the (22-1) SnZnCu2Te2Se2 surface [C2, monoclinic] was studied in r²SCAN+rVV10, where its surface energy γ equals 0.49 J/m^2.